We ran r2SCAN on PdCo$_{4}$Zr (F$\bar{4}$3m, #216) and found that its principal component of the electric field gradient at the zirconium site is 0.00 ×10²¹ V/m², its principal component of the electric field gradient at the cobalt site is -3.99 ×10²¹ V/m², its asymmetry parameter η of the Co EFG tensor is 0.00, its magnitude of C$_{Q}$(Co) is 40.6 MHz, its frequency of the uppermost Co NQR line is 8.69 MHz and its principal component of the electric field gradient at the palladium site is 0.00 ×10²¹ V/m².

When Ni$_{9}$Ti$_{2}$Sc (P4/mmm, #123) is calculated with r2SCAN, the principal component of the electric field gradient at the scandium site is 0.07 ×10²¹ V/m², the asymmetry parameter η of the Sc EFG tensor is 0.00, the magnitude of C$_{Q}$(Sc) is 0.358 MHz, the frequency of the uppermost Sc NQR line is 0.077 MHz, the principal component of the electric field gradient at the titanium site is -0.14 ×10²¹ V/m² and the asymmetry parameter η of the Ti EFG tensor is 0.00.

We ran r2SCAN on BiNiTi$_{3}$ (P2$_{1}$/m, #11) and found that its principal component of the electric field gradient at the nickel site is 4.43 ×10²¹ V/m², its asymmetry parameter η of the Ni EFG tensor is 0.45, its magnitude of C$_{Q}$(Ni) is 17.4 MHz, its frequency of the uppermost Ni NQR line is 8.97 MHz, its principal component of the electric field gradient at the bismuth site is 16.5 ×10²¹ V/m² and its asymmetry parameter η of the Bi EFG tensor is 0.43.

We ran r2SCAN on ZnAgLa (Pnma, #62) and found that its principal component of the electric field gradient at the lanthanum site is 6.43 ×10²¹ V/m², its asymmetry parameter η of the La EFG tensor is 0.46, its magnitude of C$_{Q}$(La) is 32.1 MHz, its frequency of the uppermost La NQR line is 6.72 MHz, its principal component of the electric field gradient at the silver site is 10.7 ×10²¹ V/m² and its asymmetry parameter η of the Ag EFG tensor is 0.03.

When C14H12CoN4O2 (C2/c) is calculated with r2SCAN+rVV10, the principal component of the electric field gradient at the cobalt site is 7.54 ×10²¹ V/m², the asymmetry parameter η of the Co EFG tensor is 0.12, the magnitude of C$_{Q}$(Co) is 76.6 MHz, the frequency of the uppermost Co NQR line is 16.4 MHz, the principal component of the electric field gradient at the oxygen site is 9.62 ×10²¹ V/m² and the asymmetry parameter η of the O EFG tensor is 0.08.

We ran r2SCAN on AlAgCu (C2/m, #12) and found that its principal component of the electric field gradient at the aluminum site is -0.57 ×10²¹ V/m², its asymmetry parameter η of the Al EFG tensor is 0.72, its magnitude of C$_{Q}$(Al) is 2.01 MHz and its frequency of the uppermost Al NQR line is 0.558 MHz.

When InZr$_{2}$S (R3m, #160) is calculated with r2SCAN, the principal component of the electric field gradient at the indium site is -21.5 ×10²¹ V/m², the asymmetry parameter η of the In EFG tensor is 0.00, the magnitude of C$_{Q}$(In) is 402 MHz, the frequency of the uppermost In NQR line is 66.9 MHz, the principal component of the electric field gradient at the sulfur site is 0.05 ×10²¹ V/m² and the asymmetry parameter η of the S EFG tensor is 0.00.

When TlSbO3 (P6322) is calculated with r2SCAN+rVV10, the principal component of the electric field gradient at the thallium site is -11.3 ×10²¹ V/m², the asymmetry parameter η of the Tl EFG tensor is 0.00, the principal component of the electric field gradient at the oxygen site is -8.94 ×10²¹ V/m², the asymmetry parameter η of the O EFG tensor is 0.77, the magnitude of C$_{Q}$(O) is 5.53 MHz and the frequency of the uppermost O NQR line is 1.52 MHz.

When InPt$_{2}$U$_{2}$ (P4/mbm, #127) is calculated with r2SCAN, the principal component of the electric field gradient at the indium site is 3.10 ×10²¹ V/m², the asymmetry parameter η of the In EFG tensor is 0.68, the magnitude of C$_{Q}$(In) is 57.9 MHz and the frequency of the uppermost In NQR line is 9.28 MHz.

We ran r2SCAN on Cr$_{5}$As$_{4}$ (I4/m, #87) and found that its principal component of the electric field gradient at the arsenic site is 5.54 ×10²¹ V/m², its asymmetry parameter η of the As EFG tensor is 0.71, its magnitude of C$_{Q}$(As) is 41.7 MHz and its frequency of the uppermost As NQR line is 22.5 MHz.

We ran r2SCAN on RuCeRa$_{2}$O$_{6}$ (Fm$\bar{3}$m, #225) and found that its principal component of the electric field gradient at the radium site is -4.32 ×10²¹ V/m², its asymmetry parameter η of the Ra EFG tensor is 0.00, its principal component of the electric field gradient at the ruthenium site is -15.3 ×10²¹ V/m², its asymmetry parameter η of the Ru EFG tensor is 0.00, its magnitude of C$_{Q}$(Ru) is 170 MHz and its frequency of the uppermost Ru NQR line is 51.1 MHz.

We ran r2SCAN on RbCaPbF7 (Cmcm) and found that its principal component of the electric field gradient at the rubidium site is -4.07 ×10²¹ V/m², its asymmetry parameter η of the Rb EFG tensor is 0.62, its magnitude of C$_{Q}$(Rb) is 13.1 MHz, its frequency of the uppermost Rb NQR line is 6.98 MHz, its principal component of the electric field gradient at the calcium site is 1.61 ×10²¹ V/m² and its asymmetry parameter η of the Ca EFG tensor is 0.86.

We ran r2SCAN on Bi$_{4}$Rh$_{6}$Mg (P$\bar{6}$m2, #187) and found that its principal component of the electric field gradient at the magnesium site is 0.03 ×10²¹ V/m².

We ran r2SCAN on BiRhLa (Pnma, #62) and found that its principal component of the electric field gradient at the lanthanum site is 2.29 ×10²¹ V/m², its asymmetry parameter η of the La EFG tensor is 0.52, its magnitude of C$_{Q}$(La) is 11.4 MHz, its frequency of the uppermost La NQR line is 2.37 MHz, its principal component of the electric field gradient at the rhodium site is 5.05 ×10²¹ V/m² and its asymmetry parameter η of the Rh EFG tensor is 0.58.

When HfScPTe (R3m, #160) is calculated with r2SCAN, the principal component of the electric field gradient at the scandium site is 0.67 ×10²¹ V/m², the asymmetry parameter η of the Sc EFG tensor is 0.00, the magnitude of C$_{Q}$(Sc) is 3.57 MHz, the frequency of the uppermost Sc NQR line is 0.765 MHz, the principal component of the electric field gradient at the hafnium site is 0.82 ×10²¹ V/m² and the asymmetry parameter η of the Hf EFG tensor is 0.00.

When TiRh2Pt5 (Pbam) is calculated with r2SCAN, the principal component of the electric field gradient at the titanium site is -1.27 ×10²¹ V/m², the asymmetry parameter η of the Ti EFG tensor is 0.94, the magnitude of C$_{Q}$(Ti) is 7.56 MHz, the frequency of the uppermost Ti NQR line is 1.47 MHz, the principal component of the electric field gradient at the rhodium site is 2.00 ×10²¹ V/m² and the asymmetry parameter η of the Rh EFG tensor is 0.71.

We ran r2SCAN on Co$_{3}$Cu$_{3}$Se$_{8}$ (R$\bar{3}$m, #166) and found that its principal component of the electric field gradient at the cobalt site is -2.14 ×10²¹ V/m², its asymmetry parameter η of the Co EFG tensor is 0.28, its magnitude of C$_{Q}$(Co) is 21.7 MHz and its frequency of the uppermost Co NQR line is 4.62 MHz.

We ran r2SCAN on Zn$_{2}$GeAs$_{4}$ (Pnma, #62) and found that its principal component of the electric field gradient at the zinc site is 4.06 ×10²¹ V/m², its asymmetry parameter η of the Zn EFG tensor is 0.33, its magnitude of C$_{Q}$(Zn) is 12.0 MHz, its frequency of the uppermost Zn NQR line is 3.52 MHz, its principal component of the electric field gradient at the germanium site is 1.63 ×10²¹ V/m² and its asymmetry parameter η of the Ge EFG tensor is 0.55.

We ran r2SCAN on Mg2CoGe (P63/mmc) and found that its principal component of the electric field gradient at the magnesium site is -0.09 ×10²¹ V/m², its asymmetry parameter η of the Mg EFG tensor is 0.00, its magnitude of C$_{Q}$(Mg) is 0.451 MHz, its frequency of the uppermost Mg NQR line is 0.135 MHz, its principal component of the electric field gradient at the cobalt site is -0.39 ×10²¹ V/m² and its asymmetry parameter η of the Co EFG tensor is 0.00.

When RaOHCl (Pnma, #62) is calculated with r2SCAN, the principal component of the electric field gradient at the radium site is 10.4 ×10²¹ V/m², the asymmetry parameter η of the Ra EFG tensor is 0.39, the principal component of the electric field gradient at the oxygen site is 13.5 ×10²¹ V/m², the asymmetry parameter η of the O EFG tensor is 0.01, the magnitude of C$_{Q}$(O) is 8.35 MHz and the frequency of the uppermost O NQR line is 2.50 MHz.

We ran r2SCAN on AgBa$_{2}$O$_{3}$ (Immm, #71) and found that its principal component of the electric field gradient at the silver site is 16.6 ×10²¹ V/m², its asymmetry parameter η of the Ag EFG tensor is 0.32, its principal component of the electric field gradient at the barium site is 1.65 ×10²¹ V/m², its asymmetry parameter η of the Ba EFG tensor is 0.41, its magnitude of C$_{Q}$(Ba) is 9.43 MHz and its frequency of the uppermost Ba NQR line is 4.85 MHz.

When Ga$_{2}$Au$_{4}$ScY (R$\bar{3}$m, #166) is calculated with r2SCAN, the principal component of the electric field gradient at the yttrium site is 0.11 ×10²¹ V/m², the asymmetry parameter η of the Y EFG tensor is 0.00, the principal component of the electric field gradient at the scandium site is 0.11 ×10²¹ V/m², the asymmetry parameter η of the Sc EFG tensor is 0.00, the magnitude of C$_{Q}$(Sc) is 0.606 MHz and the frequency of the uppermost Sc NQR line is 0.130 MHz.

We ran r2SCAN+rVV10 on C$_{12}$H$_{8}$CdCl$_{2}$N$_{2}$ (C2/c, #15) and found that its principal component of the electric field gradient at the nitrogen site is -7.48 ×10²¹ V/m², its asymmetry parameter η of the N EFG tensor is 0.13, its magnitude of C$_{Q}$(N) is 3.70 MHz, its frequency of the uppermost N NQR line is 2.90 MHz, its principal component of the electric field gradient at the cadmium site is 8.45 ×10²¹ V/m² and its asymmetry parameter η of the Cd EFG tensor is 0.20.

We ran r2SCAN+U on CrBiGeO$_{6}$ (P4$_{2}$nm, #102) and found that its principal component of the electric field gradient at the bismuth site is -12.8 ×10²¹ V/m², its asymmetry parameter η of the Bi EFG tensor is 0.80, its magnitude of C$_{Q}$(Bi) is 131 MHz, its frequency of the uppermost Bi NQR line is 20.6 MHz, its principal component of the electric field gradient at the chromium site is 0.99 ×10²¹ V/m² and its asymmetry parameter η of the Cr EFG tensor is 0.10.

We ran r2SCAN+rVV10 on minyulite (KAl$_{2}$(PO$_{4}$)$_{2}$F·4H$_{2}$O) and found that its principal component of the electric field gradient at the potassium site is -2.77 ×10²¹ V/m², its asymmetry parameter η of the K EFG tensor is 0.98, its magnitude of C$_{Q}$(K) is 4.04 MHz, its frequency of the uppermost K NQR line is 2.32 MHz, its principal component of the electric field gradient at the aluminum site is 0.53 ×10²¹ V/m² and its asymmetry parameter η of the Al EFG tensor is 0.61.

When Mn3Fe (P4/mmm) is calculated with r2SCAN, the principal component of the electric field gradient at the iron site is -7.11 ×10²¹ V/m² and the asymmetry parameter η of the Fe EFG tensor is 0.00.

We ran r2SCAN on Cu$_{4}$Y$_{3}$Si$_{2}$ (C2/m, #12) and found that its principal component of the electric field gradient at the silicon site is 1.40 ×10²¹ V/m² and its asymmetry parameter η of the Si EFG tensor is 0.48.

When Ag8Si (I4/mmm) is calculated with r2SCAN, the principal component of the electric field gradient at the silicon site is -0.11 ×10²¹ V/m² and the asymmetry parameter η of the Si EFG tensor is 0.00.

We ran r2SCAN on CaNiP2 (I-4m2, tetragonal) and found that its principal component of the electric field gradient at the calcium site is 0.10 ×10²¹ V/m², its asymmetry parameter η of the Ca EFG tensor is 0.00, its magnitude of C$_{Q}$(Ca) is 0.095 MHz, its frequency of the uppermost Ca NQR line is 0.020 MHz, its principal component of the electric field gradient at the nickel site is 0.69 ×10²¹ V/m² and its asymmetry parameter η of the Ni EFG tensor is 0.00.

We ran r2SCAN+rVV10 on BiAgCsBr$_{5}$ (C2/c, #15) and found that its principal component of the electric field gradient at the bismuth site is 14.5 ×10²¹ V/m², its asymmetry parameter η of the Bi EFG tensor is 0.18, its magnitude of C$_{Q}$(Bi) is 148 MHz and its frequency of the uppermost Bi NQR line is 24.7 MHz.

When Sr$_{12}$P$_{5}$N$_{2}$ (C2/m, #12) is calculated with r2SCAN+rVV10, the principal component of the electric field gradient at the nitrogen site is -0.82 ×10²¹ V/m², the asymmetry parameter η of the N EFG tensor is 0.65, the magnitude of C$_{Q}$(N) is 0.405 MHz and the frequency of the uppermost N NQR line is 0.369 MHz.

We ran r2SCAN on SrCa2Ag2Al7 (R-3m) and found that its principal component of the electric field gradient at the strontium site is 4.13 ×10²¹ V/m², its asymmetry parameter η of the Sr EFG tensor is 0.00, its magnitude of C$_{Q}$(Sr) is 30.5 MHz, its frequency of the uppermost Sr NQR line is 5.08 MHz, its principal component of the electric field gradient at the calcium site is -0.09 ×10²¹ V/m² and its asymmetry parameter η of the Ca EFG tensor is 0.00.